DFT results

ZrCo2Al (space group Fm-3m), (110) surface, 10.6 Å film
functional: DFT (LDA)
net magnetic moment μ: 0.00 μB/atom

MnBa₂S₃ (space group Pnma), Al-for-Mn substitution, 25% Al
functional: optB86b-vdW+U
remark: not the ground state; doubtful: the moment doesn't fit the electron count, so bands are partly filled on this k-mesh
net spin magnetic moment per cell: 14.54 μB
maximum site-projected spin moment: 4.454 μB

Al₆Zn₂Rh (space group P-62m), (10-10) surface plane, 18.4 Å film
functional: mBEEF
near-Fermi-level density of states (DOS, window half-width ≈ 0.2 eV): 0.347 states/eV per atom

AuV₂S₄ (space group Imm2)
functional: DFT-PBEsol
enthalpy of formation: -0.85 eV per atom

Zn₂HgS₃ (space group Fdd2), (010) surface plane, 5.9 Å film
functional: BEEF-vdW
remark: doubtful: it includes the strain energy of another functional's geometry
γ_surf: 0.39 J/m2

SnBa₃Cl₂ (space group Immm), (100) surface plane, 9.5 Å film
functional: DFT-r2SCAN
near-Fermi-level density of states (DOS, window half-width ≈ 0.2 eV): 0.168 states/eV per atom

WGe₂ (space group I4/mmm), Pb-for-W substitution, 20% Pb
functional: HISS
near-Fermi-level density of states (DOS, window half-width ≈ 0.4 eV): 0.288 states/eV per atom

Au₇Ni (space group Fm-3m), neutral Au interstitial, 32-atom cell
functional: rMS-RPBEl
remark: doubtful: the average over energy may be far from the value at the Fermi level itself, and can even change the other way
near-Fermi-level density of states (DOS, window half-width ≈ 0.4 eV): 0.474 states/eV per atom

Ga₅InTe₃Se₃ (space group Cm)
functional: r2SCAN+D3(BJ)
volume per atom: 28.6 Å³/atom

ordered Cd₀.₅Zn₀.₅Te (space group C2), In-for-Cd substitution (site 2 of 3), 1 in 9
functional: DFT-HSE06
theoretical max. energy gap near EF: 1.344 eV
theoretical highest occupied to lowest unoccupied eigenvalue gap: 0.000 eV

Au₃Zr₂Mg (space group P4/mmm), (110) surface plane, 8.7 Å film
functional: DFT-PBEsol
γ_surf: 1.40 J/m2

CsTlCu2Cl4 (space group I222), (100) surface, 11.1 Å film
functional: DFT-PBEsol
ionization potential: 5.32 eV

SnCu₂MgTe₄ (space group P-42m), I-for-Te substitution, 1 in 16
functional: r2SCAN+SOC
remark: doubtful: it includes the strain energy of another functional's geometry
substitutional energy: 0.10 eV

SnLiS₂ (space group R-3m)
functional: TASK
near-Fermi-level density of states (DOS, window half-width ≈ 0.2 eV): 0.358 states/eV per atom
average vF: 4.580 10⁵ m/s

Ga₃TiO₆ (space group R3)
functional: rMS-RPBEl
near-Fermi-level density of states (DOS, window half-width ≈ 0.4 eV): 0.262 states/eV per atom
near-EF spin polarization: 97.38 %
maximum site-projected spin moment: 0.875 μB

Al₂In₃N₄As (space group R3m), (11-20) surface plane, 7.0 Å film
functional: DFT-PBEsol
E_vac − E_CBM: 4.64 eV